{"compound": "amorphous InGaZnO4 of low density (4.75 g/cm³)", "system": "O atom (bonded to 1 In, 1 Ga and 1 Zn; 3.97 Å from the defect) at an O vacancy holding two H (charge 0; as two H on metals; the missing O was bonded to 1 Ga and 2 Zn; nearest metals Ga at 1.8 Å, Zn at 2.0 Å, Zn at 2.8 Å, In at 2.9 Å and Ga at 3.7 Å)", "method": "DFT-r2SCAN", "remark": "not checked against measurements; a learned potential made the glass; with the core hole its sign may differ", "initial-state O 1s binding-energy shift (relative to its element's mean in the defect-free film) [eV]": -0.32, "initial-state O 1s binding-energy shift (relative to the same atom without the defect) [eV]": -0.03}
{"compound": "α-quartz SiO₂", "system": "substitutional C on the Si site, charge 0, C2 symmetry, local vibrational mode: the 2nd highest of 6, in a phonon gap", "method": "DFT-r2SCAN", "remark": "its lab check passed, but had no case like this", "isotope shift of the harmonic wavenumber (¹³C in place of ¹²C at the defect's C) [cm-1]": -11.4}